According to DD-PBE0 on HSE06 geometries, the C self-interstitial in cubic diamond (C) (charge +1, spin 1/2, about D2 symmetry, nucleus: C with 4 C at 1.55 to 1.58 Å, 2.57 Å from the atom with the most spin, mean of 4 alike) has a ¹³C Fermi contact term a of 4.23 MHz, an axial component b of the carbon-13 hyperfine tensor (A∥ = a + 2b) of 0.90 MHz and a Voronoi spin population of the atom of 0.005 electrons.
According to DFT-HSE06, a Ni-for-Si substitution in 4H-SiC (4H polytype, charge -2, spin 1, on the hexagonal site of Si, about C3v symmetry, nucleus: C with 3 Si at 1.82 to 1.83 Å and 1 Ni at 2.02 Å, 2.02 Å from the atom with the most spin, mean of 3 alike) has a ¹³C Fermi contact term a of 9.84 MHz, an axial component b of the carbon-13 hyperfine tensor (A∥ = a + 2b) of 3.96 MHz, a Voronoi spin population of the atom of 0.073 electrons, a net s-electron spin within the atom's projector augmented-wave sphere of 0.003 electrons and an atomic p spin population ρ_p (PAW sphere) of 0.034 electrons.